First-principles data

| compound | system | theory | remark | result |
|---|---|---|---|---|
| (101) surface of α-cristobalite SiO2 with a single-silanol density of 4.9 nm⁻² | etch step (*O)3SiCl + H2O(g) → (*O)2SiCl(OH) + *OH (H2O breaking the Si-O back bond), simulation cell of 1.63 nm² | transition-state theory on RPBE//r2SCAN+rVV10 | r2SCAN+rVV10 missed its lab check on barriers; a higher saddle may lie on the way | log₁₀ of the barrier-crossing rate (s⁻¹ per free site) from the gas phase at 25 °C and 1 Torr -23.2; log₁₀ of the barrier-crossing rate (s⁻¹ per free site) from the gas phase at 250 °C and 1 Torr -12.4; log₁₀ of the barrier-crossing rate (s⁻¹ per free site) from the gas phase at 600 °C and 1 Torr -6.5; log₁₀ of the surface reaction rate constant k (s⁻¹) from the adsorbed state at 25 °C -17.4; log₁₀ of the surface reaction rate constant k (s⁻¹) from the adsorbed state at 250 °C -4.8; log₁₀ of the surface reaction rate constant k (s⁻¹) from the adsorbed state at 600 °C 1.9 |
| Si(111) with one F bonded to every outermost Si atom | etch step (*Si)3SiF + H(g) → (*Si)2SiHF + *Si• (H• breaking the Si-Si back bond), surface area of 1.15 nm² per cell | transition-state theory on RPBE//r2SCAN+rVV10 | r2SCAN+rVV10 missed its lab check on barriers; semilocal DFT tends to lower or remove radicals' barriers; the saddle may be that of another motion | log10 r (r in s⁻¹ per free site) from the gas phase at 1 Torr, 25 °C 2.4; log10 r (r in s⁻¹ per free site) from the gas phase at 1 Torr, 250 °C 3.7; log10 r (r in s⁻¹ per free site) from the gas phase at 1 Torr, 600 °C 4.3 |